Calculated properties

According to r²SCAN, Cl at the Σ5 [001] symmetric tilt grain boundary with (210) boundary plane in fcc Ir (substitutional (Ir replaced), solute loading 6.05 atoms per nm²) has a minimum Cl–Ir separation of 2.37 angstrom, a Cl solute Bader net charge of -0.37 e and an expansion normal to the boundary relative to the clean boundary of 0.46 angstrom.